Calculated properties

Task: estimate the r²SCAN+rVV10 result for OsAgNaBr₆ (P3̄1c).
Answer: cell volume per atom 26.9 Å³ per atom

Task: estimate the DFT-r2SCAN result for Ga₂NbTi₂ (P4/mbm).
Answer: cell volume per atom 16.4 Å³ per atom

Q: What does DFT-r2SCAN give for GaIrNiHf (I4̄m2)?
A: The cell volume per atom is 14.8 Å³ per atom.

Q: What does r²SCAN+rVV10 give for Sn₃ULi₂Se₆ (C2/m)?
A: The cell volume per atom is 25.4 Å³ per atom.